DFT results

Calculations on an O atom (bonded to 3 Ga at 1.89 to 2.01 Å) in amorphous indium-gallium oxide (1:1 In:Ga) (defect-free, quenched sample 5) with r2SCAN with semicore states (remark: such values missed their lab check; a learned potential made the glass) yield a ¹⁷O C_Q of 4.60 MHz. Calculations on an O atom (bonded to 2 Ga and 1 Zn; 3.40 Å from the defect) at interstitial H (charge +1; as a hydroxyl; nearest metals Ga at 2.3 Å, Ga at 2.5 Å, Ga at 2.5 Å, Ga at 2.7 Å and Zn at 2.8 Å) in amorphous gallium-zinc oxide (2:1 Ga:Zn) with r²SCAN (remark: such values missed their lab check; a learned potential made the glass; includes a lasting rearrangement of the glass) yield a ¹⁷O C_Q of 5.22 MHz and an electric-field-gradient (EFG) asymmetry η of 0.60. With HSE06 on r2SCAN geometries, we obtain for an O atom (bonded to 1 In and 2 Ga; 2.92 Å from the defect) at an O vacancy holding two H (charge 0; as two H on metals; the missing O was bonded to 1 In, 1 Ga and 1 Zn; nearest metals Ga at 1.7 Å, Zn at 2.1 Å, In at 2.3 Å, Ga at 3.3 Å and Ga at 3.7 Å) in amorphous oxide with a metal composition of In:Ga:Zn = 1:4:1 (remark: such values missed their lab check; a learned potential made the glass) a ¹⁷O C_Q of 6.25 MHz. Calculations on an O atom (bonded to 1 In, 1 Ga and 1 Zn at 1.82 to 2.06 Å) (the highest in coupling of 3 such) in amorphous oxide with a metal composition of In:Ga:Zn = 1:3:6 (defect-free, quenched sample 7) with LAK on r2SCAN geometries (remark: such values missed their lab check; a learned potential made the glass) yield a ¹⁷O C_Q of 5.18 MHz. Calculations on an O atom (bonded to 2 Ga and 1 Zn; 3.13 Å from the defect) at interstitial H (charge +1; as a hydroxyl; nearest metals Ga at 2.4 Å, Zn at 2.6 Å, Ga at 2.7 Å, Zn at 2.9 Å and Ga at 3.1 Å) in amorphous Ga-Zn oxide (Ga:Zn = 1:1) with LAK on r2SCAN geometries (remark: such values missed their lab check; a learned potential made the glass) yield a ¹⁷O C_Q of 4.56 MHz. Calculations on an O atom (bonded to 2 In and 2 Ga at 1.91 to 2.26 Å) in amorphous indium-gallium oxide (2:1 In:Ga) (defect-free, quenched sample 7) with r2SCAN with semicore states (remark: such values missed their lab check; a learned potential made the glass) yield a ¹⁷O C_Q of -1.50 MHz. Calculations on an O atom (bonded to 3 Ga; 3.43 Å from the defect) at an O vacancy (charge 0; the missing O was bonded to 1 In and 2 Ga; nearest metals Ga at 1.5 Å, In at 1.9 Å, Ga at 2.4 Å, In at 3.2 Å and Ga at 3.6 Å) in amorphous indium-gallium oxide (1:2 In:Ga) with r²SCAN (remark: such values missed their lab check; a learned potential made the glass) yield a ¹⁷O C_Q of 4.25 MHz and an electric-field-gradient (EFG) asymmetry η of 0.58. With LAK on r2SCAN geometries, we obtain for an O atom (bonded to 2 In and 2 Zn at 1.95 to 2.45 Å) in amorphous oxide with a metal composition of In:Ga:Zn = 1:1:2 (defect-free, quenched sample 7) (remark: such values missed their lab check; a learned potential made the glass) a ¹⁷O C_Q of -2.42 MHz. Calculations on an O atom (bonded to 1 In and 2 Ga; 3.13 Å from the defect) at an O vacancy holding one H (charge -1; as H on metal; the missing O was bonded to 1 In and 2 Ga; nearest metals Ga at 1.3 Å, Ga at 2.0 Å, In at 2.2 Å, Ga at 3.5 Å and Ga at 3.6 Å) in amorphous indium-gallium oxide (1:5 In:Ga) with LAK on r2SCAN geometries (remark: such values missed their lab check; a learned potential made the glass; metals trap two of the electrons, and in HSE06 such forms are almost never as stable as charge +1) yield a ¹⁷O C_Q of 5.80 MHz. Calculations on an O atom (bonded to 1 In, 1 Ga and 2 Zn at 1.87 to 2.31 Å) in amorphous oxide with a metal composition of In:Ga:Zn = 2:1:3 (defect-free, quenched sample 4) with LAK on r2SCAN geometries (remark: such values missed their lab check; a learned potential made the glass; the sign means little, as η is near 1) yield a ¹⁷O C_Q of -2.69 MHz. Calculations on an O atom (bonded to 2 Ga and 1 Zn; 3.62 Å from the defect) at interstitial H (charge -1; as H on metal; nearest metals Zn at 1.6 Å, Zn at 1.7 Å, Zn at 3.1 Å, Zn at 3.5 Å and Ga at 3.5 Å) in amorphous gallium-zinc oxide (1:5 Ga:Zn) with HSE06 on r2SCAN geometries (remark: such values missed their lab check; a learned potential made the glass; usually not the lowest form at this charge; includes a lasting rearrangement of the glass) yield a ¹⁷O C_Q of 5.41 MHz. Calculations on an O atom (bonded to 4 Zn; 3.08 Å from the defect) at interstitial H (charge -1; as a hydroxyl; nearest metals Zn at 2.4 Å, Zn at 2.7 Å, Zn at 2.7 Å, In at 2.8 Å and In at 2.9 Å) in amorphous indium-zinc oxide (2:1 In:Zn) with HSE06 on r2SCAN geometries (remark: such values missed their lab check; a learned potential made the glass; it may ionize in a larger cell; metals trap two of the electrons, and in HSE06 such forms are almost never as stable as charge +1; includes a lasting rearrangement of the glass) yield a ¹⁷O C_Q of -2.48 MHz. With LAK on r2SCAN geometries, we obtain for an O atom (bonded to 2 Ga and 1 Zn at 1.82 to 1.93 Å) in amorphous gallium-zinc oxide (5:1 Ga:Zn) (defect-free, quenched sample 4) (remark: such values missed their lab check; a learned potential made the glass) a ¹⁷O C_Q of 5.42 MHz. With r²SCAN, we obtain for an O atom (bonded to 1 In, 2 Ga and 1 Zn; 2.34 Å from the defect) at an O vacancy holding one H (charge -1; as H on metal; the missing O was bonded to 1 In, 2 Ga and 1 Zn; nearest metals Ga at 1.8 Å, Ga at 2.2 Å, In at 2.5 Å, Ga at 3.0 Å and Zn at 3.2 Å) in amorphous oxide with a metal composition of In:Ga:Zn = 3:2:1 (remark: such values missed their lab check; a learned potential made the glass; it may ionize in a larger cell; metals trap two of the electrons, and in HSE06 such forms are almost never as stable as charge +1; includes a lasting rearrangement of the glass; the sign means little, as η is near 1) a ¹⁷O C_Q of -3.19 MHz and an electric-field-gradient (EFG) asymmetry η of 0.90. Calculations on an O atom (bonded to 4 In; 2.83 Å from the defect) at an O vacancy holding one H (charge +1; as H on metal; the missing O was bonded to 4 In; nearest metals In at 2.2 Å, In at 2.3 Å, In at 2.3 Å, In at 2.4 Å and In at 3.6 Å) in amorphous In-Ga oxide (In:Ga = 3:1) with r²SCAN (remark: such values missed their lab check; a learned potential made the glass) yield a ¹⁷O C_Q of -2.00 MHz and an electric-field-gradient (EFG) asymmetry η of 0.76. With r2SCAN with semicore states, we obtain for an O atom (bonded to 4 In at 2.07 to 2.33 Å) in amorphous indium-zinc oxide (5:1 In:Zn) (defect-free, quenched sample 7) (remark: such values missed their lab check; a learned potential made the glass) a ¹⁷O C_Q of -3.47 MHz. With r2SCAN with semicore states, we obtain for an O atom (bonded to 3 In at 2.09 to 2.15 Å) in amorphous oxide with a metal composition of In:Ga:Zn = 3:1:1 (defect-free, quenched sample 5) (remark: such values missed their lab check; a learned potential made the glass) a ¹⁷O C_Q of 4.72 MHz. Calculations on an O atom (bonded to 1 In and 2 Ga at 1.85 to 2.10 Å) in amorphous oxide with a metal composition of In:Ga:Zn = 2:3:1 (defect-free, quenched sample 7) with r2SCAN with semicore states (remark: such values missed their lab check; a learned potential made the glass) yield a ¹⁷O C_Q of 4.59 MHz. Calculations on an O atom (bonded to 2 In and 1 Zn; 3.61 Å from the defect) at interstitial H (charge +1; as a hydroxyl; nearest metals In at 2.5 Å, In at 2.5 Å, In at 2.8 Å, In at 3.0 Å and In at 3.3 Å) in amorphous oxide with a metal composition of In:Ga:Zn = 4:1:1 with r²SCAN (remark: such values missed their lab check; a learned potential made the glass) yield a ¹⁷O C_Q of 4.39 MHz and an electric-field-gradient (EFG) asymmetry η of 0.51. Calculations on an O atom (bonded to 3 In and 1 Zn; to 1 In, 1 Ga and 1 Zn without the defect; 3.32 Å from the defect) at interstitial H (charge -1; as a hydroxyl; nearest metals Zn at 2.6 Å, Zn at 2.7 Å, In at 3.0 Å, Ga at 3.5 Å and In at 3.8 Å) in amorphous InGaZnO4 of low density (4.75 g/cm³) with r²SCAN (remark: such values missed their lab check; a learned potential made the glass; the structure isn't a minimum in HSE06; metals trap two of the electrons, and in HSE06 such forms are almost never as stable as charge +1; includes a lasting rearrangement of the glass) yield a ¹⁷O C_Q of 1.63 MHz and an electric-field-gradient (EFG) asymmetry η of 0.61. Calculations on an O atom (bonded to 2 In and 2 Zn; 3.93 Å from the defect) at an O vacancy holding one H (charge +1; as H on metal; the missing O was bonded to 1 In and 3 Zn; nearest metals Zn at 1.9 Å, Zn at 2.0 Å, In at 2.3 Å, Zn at 2.6 Å and Zn at 3.4 Å) in amorphous indium-zinc oxide (1:2 In:Zn) with HSE06 on r2SCAN geometries (remark: such values missed their lab check; a learned potential made the glass) yield a ¹⁷O C_Q of 2.76 MHz.